Simulation summary

crystal	space group	case	method	remark	isotropic principal value of the elastic dipole (positive if it expands the crystal) (charge 0) [eV]
zinc-blende GaSb	F-43m	vanadium (V, which isn't a vacancy) on Ga's site, in its lowest form at each charge	DD-r²SCAN	not checked against measurements	1.1
zinc-blende ZnS	F-43m	interstitial He, in the lowest form on its migration path	r²SCAN	not checked against measurements	2.2